{"formula": "Al(N(CH3)2) adsorbed on Mo(110)", "xc": "rev-vdW-DF2", "shortest bond from adsorbate Al to surface Mo [Å]": 2.51, "shortest bond from adsorbate N to surface Mo [Å]": 2.37, "Al-N bond length within the adsorbate [Å]": 1.90, "C-N bond length within the adsorbate [Å]": 1.48}
{"formula": "AlCl3/β-Mo2N(001) adsorption system, bare surface", "case": "0.69 intact molecules per nm²", "xc": "r2SCAN+rVV10", "remark": "the surface is metastable, as it has a lower form", "shortest bond from adsorbate Al to surface Mo [Å]": 2.67, "shortest bond from adsorbate Cl to surface Mo [Å]": 2.54, "largest change in Al-Cl bond length on adsorption [Å]": 0.220}